Computed values

Q: What does r²SCAN + spin-orbit coupling give for Sr2CdUO6 in P21/c?
A: The intrinsic S(900 K) along the σ_max axis is 1125 μV K⁻¹, the Seebeck coefficient S of the undoped material at 900 K along the axis of second-highest conductivity is 1133 μV K⁻¹ and the intrinsic S at T = 900 K along the principal axis with the smallest σ is 1135 μV K⁻¹.